formula  symmetry  case  functional  remark  result
Pt4Ni5  C2/m  -  DFT (PBEsol)  -  volume 13 Å³/atom
Ag2 Ge1 Sr2  -  (010) thin film, film thickness ~12 Å, plane indexed on the ordered lattice, Au replacing the outermost Ag atoms  HSE06 hybrid DFT  -  work function 3.0 eV
Nb2Al  I4/mcm  neutral Nb vacancy, 24-atom cell  MS-B86bl  -  density of states within about 0.4 eV of the Fermi level 0.755 states/eV per atom
Ir1 Si3 U1(100)  I4mm  4.1 Å thin film  PBEsol+SOC  -  density of states within about 0.2 eV of the Fermi level 1.388 states/eV per atom; largest spin moment on one atom 1.555 μB; largest orbital moment on one atom, in size 2.215 μB
Ba4 O9 Ta2  P63/m  Re at the Ta position, 1/4 substitution  HSE06 hybrid DFT  doubtful: it includes the strain energy of another functional's geometry  substitution energy 6.2 eV
As1 P1 Sr2 Zn1  -  (100) thin film, film thickness ~14 Å, plane indexed on the ordered lattice, N replacing the outermost P atoms  EV93  -  electron affinity 1.7 eV
Ga3 Mg1 Y4  P4/mmm  neutral Mg-site vacancy, pure-element reservoirs, 32-atom supercell  PET-OMat-S (machine-learned potential)  -  defect formation energy 0.3 eV
Ba1 Hf1 P2  C2/m  -  r2SCAN meta-GGA  -  density of states within about 0.4 eV of the Fermi level 0.150 states/eV per atom; shear modulus (Hill average) 48.89 GPa; Young's modulus (Hill average) 121.0 GPa; Poisson's ratio (Hill average) 0.238; longitudinal speed of sound in a polycrystal 4.718 km/s; transverse speed of sound in a polycrystal 2.768 km/s
Al2 Pd1 Pt1 Zr2  P-6m2  -  DFT-LDA  -  density of states within about 0.4 eV of the Fermi level 0.640 states/eV per atom
Mg2V2O7  C2/m  neutral O vacancy (4-fold site), 33-atom cell  WC  -  net spin moment of the cell 2 μB; largest spin moment on one atom 0.536 μB
Sn1 Zr2(10-10)  P63/mmc  8.7 Å thin film  MS-B86bl  -  work function 3.8 eV
Nb1 Ru5(100)  Cmmm  7.6 Å thin film  r2SCAN+rVV10  doubtful: it includes the strain energy of another functional's geometry  surface energy 3.4 J/m2
HfNb6Mo2  C2/m  -  PET-OMat-S (machine-learned potential)  -  energy of formation 0.0 eV/atom
Cd5ZnTe6  P31m  (10-10) surface, 6.8 Å film  HSEsol  -  ionization energy 5.9 eV
ordered Sn0.25Si0.75  P3m1  Sb at the Si position (site 3 of 9), 1/27 substitution  HSE06 hybrid DFT  -  density of states within about 0.4 eV of the Fermi level 0.152 states/eV per atom
ordered Mg0.5Cd0.5S  Pna21  -  HSE06 hybrid DFT  -  lattice constant a 7.090 Å; lattice constant b 8.181 Å; lattice constant c 6.630 Å; density 3.469 g/cm³; mean distance to the nearest neighbour 2.472 Å; shortest distance between two atoms 2.445 Å
Pb5 Se8 Sn1  C2/m  -  r2SCAN+rVV10  -  volume 29 Å³/atom
MgCdZn4O6  C2/m  (100) surface, 13.0 Å film  HSE06 hybrid DFT  -  calculated smallest direct gap 2.313 eV
Ti2NiZn5  I4/mmm  -  DFT-LDA  -  density of states within about 0.4 eV of the Fermi level 0.655 states/eV per atom
cubic chromium(III) nitride  -  Li at the Cr position, 1/16 substitution  r2SCAN meta-GGA  not the ground state  density of states within about 0.4 eV of the Fermi level 0.486 states/eV per atom; spin polarisation near the Fermi level 84.74 %; net spin moment of the cell 42.15 μB; largest spin moment on one atom 2.547 μB
Cu1 Ge2 Sc2(010)  C2/m  6.0 Å thin film  vdW-DF3-opt1  doubtful: it includes the strain energy of another functional's geometry  surface energy 1.8 J/m2
Au14CuGe  Amm2  -  r2SCAN+SOC  -  density of states within about 0.4 eV of the Fermi level 0.317 states/eV per atom
Ti4Cu2O  Fd-3m  -  HSE03  -  largest spin moment on one atom 0.444 μB
In3 Ru1  -  (100) thin film, thickness: approx. 10 Å  DFT (PBEsol)  -  work function 4.1 eV